First-principles data

ωB97X-D3(BJ) predicts that the gas-phase insertion IrH(CO)4 + SiH2 → Ir(SiH3)(CO)4 has a 298 K reaction entropy at 1 bar of -154.2 J/(mol K) and a reaction zero-point energy change ΔE_ZPE of 15.2 kJ/mol. HSE06 on r²SCAN+rVV10 geometries predicts that a 5-layer stack of MoS2 in AbA BcB CbC BcB AbA stacking (stacking notation starts at the bottom, capitals mark anions) (remark: not checked against measurements) has a calculated band-gap energy of 1.51 eV. DD-PBE0 on HSE06 geometries gives a complex of an Al vacancy and a N vacancy (V_Al–V_N) in w-AlN (charge +3, spin 3/2, about Cs symmetry, nucleus: Al with 4 N at 1.87 to 1.88 Å, 1.88 Å from the atom with the most spin) (remark: a state with opposed spins is lower; the ground state is unsure; the isotropic part lacks core polarization) an isotropic hyperfine parameter a for ²⁷Al of -10.4 MHz and a ²⁷Al dipolar hyperfine coupling b (A_∥ = a_iso + 2b) of 0.43 MHz. transition-state theory on rev-vdW-DF2//r²SCAN+rVV10 predicts that the reaction O-[C3H9Si]* + AlCl3 → O-AlCl2* + [C3H9Si]Cl at a full inhibitor layer of (dimethylamino)trimethylsilane (bound by SiMe3(NMe2) + H* → SiC3H9* + C2H7N; 0.7 per nm²) on methylated amorphous SiO2 (a model of SiOCH), with 2.8 Si-CH3 and 1.4 OH per nm² (1.45 nm² cell, gas at 10 Pa) (remark: not checked against measurements; one patch of a glass that a learned potential made; the slab may have a lower form; with estimated vibrations) has an Arrhenius activation energy for reaction from the adsorbed state (250 °C) of 1.29 eV, a log10 k_fwd (k_fwd in s⁻¹, adsorbed reactant) at 250 °C of 0.6, a log10 of the rate constant of the reverse reaction in s⁻¹ at 250 °C of 1.2, an Arrhenius activation energy for desorption of the gaseous product at 250 °C of 0.96 eV, a log10(k_des/s⁻¹) of the gaseous product at 250 °C of 10.0 and a base-10 logarithm of the reactive sticking coefficient, 250 °C of -8.0. r²SCAN-D4//ωB97X-D3(BJ) gives the gas-phase dissociative electron attachment e⁻ + TaCl(OEt) → Ta(OEt)⁻ + Cl (remark: not checked against measurements; a ground state's spin is unsure) a 0 K thermochemical limit for the reaction of 5.18 eV. PBE0-D3(BJ) on r²SCAN+rVV10 geometries gives the reaction Si-Si + H2 → Si-H + H-Si of one molecule with one Si-Si bond in amorphous hydrogenated silicon carbide (a-SiC:H) containing 42 at.% hydrogen (Si40C44H60 model) (at one 2.4 Å bond picked as typical, with the attacked Si bonded to 3 C and 1 Si, and the leaving Si to 1 H, 1 C and 2 Si at angles of 106°, 107° and 115° to the bond) (remark: the glass is a bond-switching model) a calculated E_g (Γ point, unreacted cell without the molecule) of 4.57 eV, a calculated Γ-point electronic gap of the cell in the initial state (molecule in place, not yet reacted) of 4.57 eV and a calculated Γ-point electronic gap of the cell in the reaction's final state of 4.51 eV. HSE06 predicts that interstitial Mn in diamond cubic Si (space group Fd-3m) (charge 0, spin 3/2, about C3v symmetry, nucleus: Si with 4 Si at 2.35 to 2.36 Å, 5.94 Å from the atom with the most spin, mean of 3 alike) (remark: the isotropic part lacks core polarization) has a smallest-magnitude principal value of the ²⁹Si hyperfine tensor of 4.71 MHz, a median-magnitude eigenvalue of A(²⁹Si) of 5.08 MHz and a silicon-29 hyperfine interaction along the principal axis of strongest coupling of 5.12 MHz. HSE06-D3//r²SCAN+rVV10 predicts that C2H6 adsorbed on hydroxylated monoclinic HfO2(-111), with 2.3 terminal OH, 2.3 bridging OH and 2.3 H2O per nm² (coverage 0.76 per nm², intact) (remark: not checked against measurements) has an E_slab+ads − E_slab − E_ads,free of -0.39 eV. B2GP-PLYP-D3(BJ)//ωB97X-D3(BJ) predicts that the gas-phase dissociative ionization e⁻ + nBuSH → CH3CH2CH2CH2S + H⁺ + 2 e⁻ (parent molecule: 1-butanethiol) (remark: not checked against measurements) has a 0 K thermochemical limit for the reaction of 17.13 eV. transition-state theory with Eckart tunneling on PBE0-D3(BJ)//ωB97X-D3(BJ) predicts that the gas-phase abstraction Cu(iPr-amd) + Cl → Cu(CH3CH(CH3)NC(CH3)NC(CH3)CH3) + HCl (iPr-amd: N,N'-diisopropylacetamidinate) (remark: not checked against measurements; in ωB97M-V at 300 °C it's limited by collisions, so only an upper bound; overstated, as the saddle lies below the reactants; the pair may be trapped as a complex) has a base-10 logarithm of the limiting high-pressure rate constant k_∞ in cm³ molecule⁻¹ s⁻¹ at 100 °C of -9.4, a base-10 logarithm of the limiting high-pressure rate constant k_∞ in cm³ molecule⁻¹ s⁻¹ at 200 °C of -9.3, a base-10 logarithm of the limiting high-pressure rate constant k_∞ in cm³ molecule⁻¹ s⁻¹ at 300 °C of -9.3 and a base-10 logarithm of the limiting high-pressure rate constant k_∞ in cm³ molecule⁻¹ s⁻¹ at 400 °C of -9.3. r²SCAN+rVV10 predicts that the reaction Al-O + H2O → Al-OH + H-O of one molecule with one Al-O bond in non-crystalline Al3O3N (cleavage of one typical 1.72 Å bond between the attacked Al (bonded to 3 O, 1 N) and O (bonded to 3 Al, at 109° and 144° to the cleaved bond)) (remark: barely checked against measurements; a learned potential made the glass; other bonds change too; probably about 0.2 eV too low, to judge by coupled cluster on molecules; the search is unsure in glasses with a metal; the attacked bond doesn't fully break; includes a lasting rearrangement of the glass) has a relative TS energy ΔE_TS (w.r.t. the gas-phase reactant and guest-free glass) of 1.41 eV. rev-vdW-DF2 predicts that atomic O adsorbed on Si-terminated tetragonal MoSi2(112) precovered with 14.5 O per nm² (supercell area of 1.24 nm²) (remark: the surface itself rearranges; the layer has a lower arrangement that the search missed; may include a further rebuilding of the surface) has a shortest O-Si distance (adsorbate O, surface Si) of 1.66 Å and a shortest O-Mo distance (adsorbate O, surface Mo) of 2.27 Å. scalar-relativistic PBE0 gives a single gas-phase pair of neutral O and La atoms (classical trajectories on the repulsive branch of the lowest potential curve found, at the stated c.m. energy) (remark: not checked against measurements; the basis may hold a barely bound electron too tightly) a diffusion cross-section Q⁽¹⁾ at E = 3000 eV of 0.430 Å². HSE06 (partly with r²SCAN force constants) + T-matrix and Boltzmann transport predicts that substitutional I on the C site (I_C) in 4H-CSi (space group P6_3mc) (4H, hex. C site, net charge +3, excl. free-carrier scattering, orientation avg.) (remark: the same calculation in r2SCAN missed its lab check on dopants that give free carriers; the defect's scattering is probably a little low; from a small supercell, whose images affect the defect strongly) has a k_L (300 K, defect conc. 1e17 cm⁻³) of 463 W m⁻¹ K⁻¹, a lattice thermal conductivity at 300 K for a defect concentration of 1 × 10¹⁸ cm⁻³ of 422 W m⁻¹ K⁻¹, a κ_ph (T = 300 K, n_def = 1 × 10¹⁹ cm⁻³) of 311 W m⁻¹ K⁻¹ and a lattice heat conductivity for 1 × 10²⁰ defects per cubic centimetre at 300 K of 142 W m⁻¹ K⁻¹. rev-vdW-DF2 predicts that CH3(a) → CH2(a) + H(a) on the Ru(0001) facet (remark: this method missed its lab check) has a barrier height from the adsorbed reactant to the transition state of 0.44 eV. r²SCAN gives an In atom (bonded to 6 O; 3.77 Å from the defect) at an O vacancy (charge +2; the missing O was bonded to 4 In; nearest metals In at 2.3 Å, In at 2.5 Å, In at 2.6 Å, In at 2.7 Å and Zn at 3.2 Å) in non-crystalline In-Zn oxide of metal composition In:Zn = 5:1 (remark: such values missed their lab check, which had only other elements; a learned potential made the glass; the sign means little, as η is near 1) a quadrupole coupling constant C_Q of ¹¹⁵In of 170 MHz and a quadrupole asymmetry parameter η of 0.95. PBEsol on r²SCAN geometries predicts that an extra Ti atom in amorphous TiSi (relaxed from the largest voids, mean over sites) (remark: the same calculation in r2SCAN missed its lab check; a learned potential made the glass; single hops understate the barrier to diffusion) has an energy barrier of the most facile single hop of 1.33 eV and an E_sol at the saddle point of the easiest hop, referenced to bulk Ti of 1.13 eV. ωB97X-D3(BJ) gives gaseous ZnMe2(NMe3)⁺ (doublet, cation of: dimethyl(trimethylamine)zinc) a ZPE correction of 5.263 eV. PBE0-D3(BJ) predicts that the gas-phase reaction Ru(CO)4(PEt3) → Ru(CO)3(PEt3) + CO has a Ru-C bond distance to the departing ligand in the reactant complex of 1.923 Å, a total Mayer-Wiberg bond order to the leaving ligand of 0.83, a relaxed force constant of the cleaved bond, before cleavage of 255 N/m, a sum of Bader atomic charges over the leaving ligand in the reactant of -0.26 e and a D_e to unrelaxed fragments of 204 kJ/mol. HSE06+D3(BJ) predicts that H_i near the a-HfO2/1L-WSe2 interface (0.4 Å into the monolayer WSe2 from interface 1, bonded to 1 O at charge +1, bonded to 1 Hf at charge -1, Fermi level at the VBM of monolayer WSe2, against H2 molecules) (remark: one site in one model; not checked against measurements) has an E_form(q = 0) of 1.91 eV. r²SCAN gives substitutional Mg on the Al site (Mg_Al) in θ-Al2Cu (remark: not checked against measurements) a relaxation volume of 4.0 Å^3, a slope of the defect formation energy versus biaxial strain in the (001) plane (tensile positive) of -50 meV/% and a ∂E_form/∂ε for [100] uniaxial loading with free lateral relaxation, tensile strain positive of -16 meV/%. transition-state theory on optB88-vdW//r²SCAN+rVV10 predicts that the reaction [C5H7O2]* + MoCp2H2 → H* + [C5H7O2]MoH(C5H5)2 (MoCp2H2 = bis(cyclopentadienyl)dihydridomolybdenum) at a full inhibitor layer of acetylacetone (enol) (bound by Hacac + NH2* → C5H7O2* + NH3; 3.4 per nm²) on a-Si3N4 with an areal density of 4.3 per nm² for NH2 and 4.3 per nm² for NH (supercell area 1.16 nm², p_gas = 10 Pa) (remark: not checked against measurements; a structure isn't fully relaxed; from a constrained structure, not a true saddle; its edge-sharing tetrahedra may be unusually reactive; one patch of a glass that a learned potential made; the slab has a lower form; with estimated vibrations) has an Arrhenius activation energy for reaction from the adsorbed state (250 °C) of 6.20 eV, a log10 k_fwd (k_fwd in s⁻¹, adsorbed reactant) at 250 °C of -48.2 and a base-10 logarithm of the reactive sticking coefficient, 250 °C of -58.4. LC-ωPBE-D3(BJ)/SMD//B3LYP-D4 gives Si–H bond cleavage in the silicon cluster model Si(SiH3)(OH)2-H by OH⁻ in aqueous solution (explicit solvation by 3 further H2O, 1 mol dm⁻³ etchant, by an associative mechanism) (remark: this method missed its lab check; the change with temperature is unreliable) a log10 k (Eyring, per bond, k in s⁻¹, 80 °C, 1 M etchant) of 5.0. rev-vdW-DF2//r²SCAN+rVV10 predicts that OH adsorbed on hydroxylated anatase TiO2(001), with 4.7 terminal OH per nm² (non-dissociative adsorption, θ = 0.78 nm⁻²) (remark: not checked against measurements; the real surface's reconstruction is left out) has an E_slab+ads − E_slab − E_ads,free of -0.97 eV.